Calculated properties

When substitutional N (N_Si) in the off-centre configuration in hafnium disilicide (Cmcm) (4c Si position, closest atom Si at 2.39 Å) is calculated with r2SCAN meta-GGA, the relaxation volume V_rel calculated with a supercell of 216 lattice sites is -0.7 Å3, the shortest defect–Si distance is 1.80 Å, the off-center displacement of the N defect atom is 0.72 Å and the Bader net charge of the nitrogen atom forming the defect is -1.83 e.

We ran RPBE on substitutional Ir (Ir_{Co}) in face-centered cubic cobalt (remark: this method missed its lab check) and found that its Ω_rel is 4.5 Å3, its biaxial strain coefficient of the formation energy, (111) plane, tensile strain positive is -77 meV/% and its formation energy change per unit tensile strain under [100] uniaxial stress is -14 meV/%.